According to RPBE//rev-vdW-DF2, Al(CH₃)₃ adsorbed on Al-precovered Ru(101̄5) with 5.9 Al atoms per nm² (simulation cell of 1.35 nm² in the surface plane) (remark: the same calculation in rev-vdW-DF2 missed its lab check on clean surfaces; an adsorbed state may be short-lived; it may split as it lands) has an adsorption energy (negative if bound) of -0.57 eV.

According to rev-vdW-DF2, H₂O(ads) on Ti₅Si₃(0001) with Si/Ti termination (remark: this method missed its lab check; the program warned about an electronic state) has an adsorption energy (negative if bound) of -0.91 eV.

At the ωB97M-V//r2SCAN+rVV10 level, BCl3 adsorbed on AlN(10-10), with one OH on each top Al and one H on each top N (coverage 1.08 per nm², intact) (remark: not checked against measurements; the surface is metastable, as it has a lower form; a bond of the surface opens) shows an adsorption energy (negative if bound) of -1.60 eV.

At the rev-vdW-DF2//r2SCAN+rVV10 level, adsorbed C₂H₆ on fluorinated bixbyite-phase In₂O₃(111) with a bridging F density of 3.4 nm⁻² (coverage 0.56 × 10¹⁴ cm⁻², molecular state) (remark: not checked against measurements) shows an adsorption energy (negative if bound) of -0.32 eV.

At the optB88-vdW//rev-vdW-DF2 level, ScCp2Cl adsorbed on Al/Sc-terminated Al3Sc(111) precovered with 15.3 Al per nm² (simulation cell of 2.03 nm² in the surface plane) (remark: the same calculation in rev-vdW-DF2 missed its lab check on clean surfaces; the surface itself rearranges; the layer rearranges into a higher form than its reference, and a lower one may exist) shows an adsorption energy (negative if bound) of -1.92 eV.

According to rev-vdW-DF2, N₂H₄ on Mo(321) with 1.2 preadsorbed C₆H₆ per nm² (simulation cell of 1.67 nm² in the surface plane) (remark: this method missed its lab check on clean surfaces) has an adsorption energy (negative if bound) of -1.75 eV.

At the RPBE//rev-vdW-DF2 level, SiH₃CH₃ on Ru/Si-terminated CsCl-type RuSi(110) precovered with 13.4 O atoms per square nanometre (simulation cell of 0.97 nm² in the surface plane) (remark: the same calculation in rev-vdW-DF2 missed its lab check on clean surfaces; the surface itself rearranges; the layer rearranges into a lower form than its reference; it may split as it lands; may include a further rebuilding of the surface) shows an adsorption energy (negative if bound) of 0.19 eV.

According to rev-vdW-DF2, CH₃OH adsorbed on the Al-terminated NiAl(100) surface (remark: this method missed its lab check) has an adsorption energy (negative if bound) of -1.03 eV and a formation energy (against CH4(g), H2O(g) and H2(g)) of 0.14 eV.